VMo3C2 (space group Pc), +1% biaxial strain in the (001) plane / PBEsol / longest distance from Mo to its first shell of neighbours 2.132 Å / strain normal to the (001) plane -0.807 %
Au$_2$ZnSnO$_4$ (space group P$\bar{3}$m1) / MACE-MPA-0 (machine-learned potential) / volume 14.6 Å³/atom
LiAlTi$_2$O$_6$ (space group Pmm2) / PBE (remark: doubtful: the cells may differ in a second way, such as a distortion that only some of them made, so their differences needn't come from the stated change) / mean electron mass 2.05 m_e
MgCu$_2$PbTe$_4$ (space group I$\bar{4}$) / PBE / density 5.686 g/cm³ / mean distance to the nearest neighbour 2.675 Å / lattice constant a 6.327 Å / lattice constant c 12.68 Å / mean distance from the Pb site to its 4 nearest neighbours 2.989 Å
SnGeSeTe (space group Pmc2$_1$), ε$_{biax}$ = -1% in the (100) plane / r2SCAN+rVV10 / hole mass (harmonic mean over directions) 0.282 m_e / energy relative to the unstrained cell 0.993 meV/atom / mean in-plane stress, positive in tension -0.489 GPa
CdAgCu (space group Imma) / PBEsol / density of states within about 0.2 eV of the Fermi level 0.344 states/eV per atom
Cd2BiVO6 (space group Cmc21) / r2SCAN / net moment 0.00 μB/atom
WMoSTe$_3$, 2D sheet / PBE / mean in-plane Young's modulus of the sheet 91.81 N/m
Ga$_2$CuSn (space group Pmm2) / PBEsol / energy of formation 0.04 eV/atom
In$_2$MnO$_5$ (space group Cmc2$_1$) / PBE+U / net moment 0.38 μB/atom
CuAg$_2$Sn (space group Fm$\bar{3}$m), fixed LiAg$_2$Sn cell / rVV10 / theoretical band gap 0.00 eV
Na$_3$AsSe$_3$ (space group P2$_1$3) / mBJ / theoretical band gap 2.70 eV
ordered Ge$_{0.75}$Si$_{0.25}$ (space group P$\bar{4}$m2), -1% uniaxial strain parallel to [001] / PET-OMat-S (machine-learned potential) / lowest optical phonon at the zone centre (negative if imaginary) 87.02 cm⁻¹
VMnFe$_4$ (space group P$\bar{6}$m2), ε$_{biax}$ = +3% in the (0001) plane / PBEsol (remark: doubtful) / lattice constant a 4.735 Å / lattice constant c 7.339 Å / density 7.672 g/cm³ / mean distance to the nearest neighbour 2.407 Å / shortest distance from V to its first shell of neighbours 2.637 Å / longest distance from V to its first shell of neighbours 2.875 Å
Ga2S2Te (space group I41md), -3.6% biaxial strain in the (001) plane / MACE-MPA-0+D3(BJ) (machine-learned potential) / volume 24.4 Å³/atom
FeCd13 (space group C2/m) / PBEsol / volume 19.9 Å³/atom